compound & system & method & remark & energy relative to the start at s = 0.13 Å [meV per 4-atom cell] & energy relative to the start at s = 0.25 Å [meV per 4-atom cell] & energy relative to the start at s = 0.37 Å [meV per 4-atom cell] & energy relative to the start at s = 0.51 Å [meV per 4-atom cell] & energy relative to the start at s = 0.65 Å [meV per 4-atom cell] & energy relative to the start at s = 0.81 Å [meV per 4-atom cell] \\
\hline
one monolayer of PbGeS2 in the SnS structure type, oriented with Ge,S above and Pb,S below & uniform polarization reversal, lattice kept fixed, s = all-atom arc length along the path & r²SCAN+rVV10 & not checked against measurements & 21.4 & 63.6 & 120.3 & 182.7 & 209.0 & 170.7 \\